| Crystal | Symmetry | System | Theory | Remark | Result |
|---|---|---|---|---|---|
| YNbxTa1−xO4 (x = 0.75) | C2/c, #15 | chemically disordered alloy | hybrid DFT (HSE06) | - | calculated band gap including spin-orbit coupling 5.27 eV; calculated lowest direct bandgap 5.49 eV; calculated bandgap bowing coefficient b 0.58 eV |
| Er3CuSnS7 | P6_3, #173 | Zr substitutional on Er (ZrEr), in the growth that favours it most | r²SCAN with HSE06 band edges | - | defect formation energy ΔHD,q (q = +1, EF = EV) -0.57 eV |
| silicon phosphide | R-3m, #166 | - | r²SCAN+rVV10 | - | calculated energy band gap of an isolated layer 1.96 eV; calculated minimum direct band gap of the monolayer 2.63 eV |
| ordered Hf0.5Zr0.5O2 | Pc, #7 | pair made of a Sr substitutional on Hf and a Mg substitutional on Hf (SrHf–MgHf), an ordered alloy | hybrid DFT (HSE06) | the host may rearrange around Mg_Hf(0) | pairing energy (Mg(Hf)^× + Sr(Hf)^× ⇌ (Mg(Hf)-Sr(Hf))^×, positive = bound) 1.35 eV |